Simulation summary

Task: estimate the ωB97M-V//ωB97X-D3(BJ) result for gaseous InCl2(NEtMe) (name: dichloro(ethylmethylamido)indium).
Answer: N 2p AO contribution to the ionized MO (vertical ionization) 71 %, H 1s AO contribution to the ionized MO (vertical ionization) 18 % and root-mean-square orbital radius r$_{rms}$ of the electron removed by vertical ionization 1.6 angstrom